Simulation summary

DFT-r2SCAN predicts that Rh$_{4}$La$_{3}$Ge$_{4}$(1 1 4) in No. 71 has a surface energy γ of 1.17 J m⁻².

DFT-r2SCAN predicts that the (102) surface of Ag2CdZn in P4/mmm has a surface energy γ of 0.88 J m⁻².

DFT-r2SCAN gives RuNi$_{3}$Ge$_{2}$(0 1 0) in No. 26 (no spin) a surface energy γ of 1.81 J m⁻².

DFT-r2SCAN predicts that the (11-22) surface of SrZrTeO6 in P312 has a surface energy γ of 0.98 J m⁻².

DFT-r2SCAN predicts that the (11-24) surface of HfZrAg2Ga2 in P-6m2 has a surface energy γ of 1.57 J m⁻².

DFT-r2SCAN predicts that orthorhombic NiMo$_{2}$B$_{2}$(1 1 2) (no spin) has a surface energy γ of 3.09 J m⁻².

DFT-r2SCAN predicts that AlPt$_{3}$U$_{2}$(0 0 1) in No. 12 has a surface energy γ of 1.35 J m⁻².

DFT-r2SCAN gives ScTl$_{3}$Se$_{3}$(0 0 1) in No. 11 a surface energy γ of 0.09 J m⁻².

DFT-r2SCAN predicts that the (2 1 3) Ag2BeGeS4 surface in I-42m, #121 (remark: may be polar) has a surface energy γ of 0.50 J m⁻².

r2SCAN+U+rVV10 predicts that Cr$_{5}$P$_{4}$O$_{16}$(0 1 -2) in No. 2 has a surface energy γ of 1.04 J m⁻².

r2SCAN+rVV10 predicts that Al$_{2}$Ag$_{2}$Te$_{3}$Se(1 0 1) in No. 5 has a surface energy γ of 0.48 J m⁻².

r2SCAN+D4 gives orthorhombic SiAs$_{2}$(0 1 0) a surface energy γ of 0.15 J m⁻².

DFT-r2SCAN gives NiScLaP$_{2}$(10-13) in No. 164 (no spin) a surface energy γ of 1.31 J m⁻².

DFT-r2SCAN gives ZnNi$_{3}$Y$_{4}$(2 1 1) in No. 6 (no spin) a surface energy γ of 1.22 J m⁻².

DFT-r2SCAN gives Co$_{5}$SiB$_{2}$(3 1 0) in No. 140 a surface energy γ of 2.59 J m⁻².

DFT-r2SCAN gives delafossite RhCuO$_{2}$(11-20) a surface energy γ of 1.56 J m⁻².